First-principles data

KGaH2 (space group Cmcm), (001) surface plane, t_film = 9.0 Å
functional: DFT (r2SCAN)
surface energy: 0.56 J m⁻²

Na2LiTlCl6 (space group R3)
functional: DD-r2SCANH
calculated E_LUMO − E_HOMO: 5.559 eV

K2SnSe3 (space group P-1)
functional: DD-r2SCANH
calculated max. energy gap near EF: 3.627 eV
calculated E_LUMO − E_HOMO: 3.627 eV

ZnIn2 (space group Fm-3m), Ge incorporated on the In sublattice, 1 out of 16
functional: r2SCAN+SOC
remark: doubtful
energy of substitution: 0.57 eV

ScPdZn4 (space group F-43m)
functional: DFT (PBEsol)
N(E) within ~0.4 eV of EF: 0.667 states/eV per atom

Y2Au4ZnGa3 (space group P-4m2), neutral vacancy on the Ga sublattice (5-fold site), 30-atom supercell
functional: DFT (r2SCAN)
N(E) within ~0.4 eV of EF: 0.465 states/eV per atom

Zr2AuAg (space group I4/mmm), (100) surface plane, t_film = 6.3 Å
functional: hybrid DFT (HSE06)
remark: doubtful
N(E) within ~0.2 eV of EF: 0.926 states/eV per atom

TaSi3C4 (space group Amm2), Sc incorporated on the Ta sublattice, 1 out of 4
functional: GFN1-xTB (tight binding)
N(E) within ~0.4 eV of EF: 0.342 states/eV per atom